Calculations on AgLaF4 [No. 123] with PBE0-1/3 yield a calculated band gap E_g of 6.56 eV.

With PBEsol, we obtain for Cu2HfCa [No. 123] a calculated band gap E_g of 0.00 eV.

Calculations on Cr4MnNiSe8 [No. 216] with LDA (remark: doubtful) yield a calculated band gap E_g of 0.00 eV.

Calculations on TiHf2Se6 [No. 148] with MS-B86bl yield a calculated band gap E_g of 0.24 eV.